DFT results

- Cu(001) in contact with zircon-structured HfSiO$_{4}$(101): r2SCAN+rVV10 interface spacing 2.17 Å
- Fm-3m Au(110) on P61 In2Se3(10-10): r2SCAN+rVV10 (remark: this method failed a lab check: work of separation) W$_{sep}$ 1.12 J/m2
- MgSe(100) covered by Zn$_{2}$V$_{2}$O$_{7}$(110): r2SCAN+rVV10 W$_{sep}$ 0.772 J/m2, minimum distance across the interface d$_{min}$ 2.03 Å, interface dipole 0.498 eV
- Tl/ZnTe(001) interface: DFT (r2SCAN) interface energy E$_{int}$ 0.184 J/m2
- Si(100) on ZnFe$_{2}$O$_{4}$(100): r2SCAN+rVV10 with HSE06 band edges VBO (Si − ZnFe$_{2}$O$_{4}$) 1.59 eV, CBO (Si − ZnFe$_{2}$O$_{4}$) -0.180 eV
- PdF$_{4}$(100) on SiO$_{2}$(101) (P4$_{1}$2$_{1}$2): r2SCAN+rVV10 with HSE06 band edges VBO (PdF$_{4}$ − SiO$_{2}$) -0.476 eV, CBO (PdF$_{4}$ − SiO$_{2}$) -5.08 eV
- Mo0.5W0.5Se2 on WTe2: HSE06 with r2SCAN's spin-orbit shift calculated band gap of WTe$_{2}$ 1.14 eV, calculated band gap of Mo$_{0.5}$W$_{0.5}$Se$_{2}$ 1.76 eV
- Bi$_{2}$Se$_{3}$(0001) with a Ti$_{2}$InN(0001) overlayer, lattice match 2: r2SCAN+rVV10 with HSE06 band edges (remark: this method failed a lab check: a barrier's change between two metals on one substrate) p-type barrier height 1.10 eV
- Ba$_{3}$MgNb$_{2}$O$_{9}$(11-20) on cubic ZrO$_{2}$(110): r2SCAN+rVV10 with HSE06 band edges VBO (Ba$_{3}$MgNb$_{2}$O$_{9}$ − ZrO$_{2}$) -0.162 eV, CBO (Ba$_{3}$MgNb$_{2}$O$_{9}$ − ZrO$_{2}$) -0.899 eV
- P63/mmc BaAgSb(11-20) on P-3m1 CaMg2Sb2(0001): r2SCAN+rVV10 with HSE06 band edges VBO (BaAgSb − CaMg$_{2}$Sb$_{2}$) 0.482 eV, CBO (BaAgSb − CaMg$_{2}$Sb$_{2}$) -0.338 eV
- Al0.3125Ga0.6875N/Al0.25Ga0.75N on GaN(0001): HSE06 + SOC CBO (Al$_{0.25}$Ga$_{0.75}$N − Al$_{0.3125}$Ga$_{0.6875}$N) -0.0729 eV, calculated band gap of Al$_{0.3125}$Ga$_{0.6875}$N 3.80 eV, calculated band gap of Al$_{0.25}$Ga$_{0.75}$N 3.68 eV
- Pmmn RuB2(110) on I-42d CuGaSe2(110): r2SCAN+rVV10 minimum distance across the interface d$_{min}$ 2.09 Å, interface dipole 0.864 eV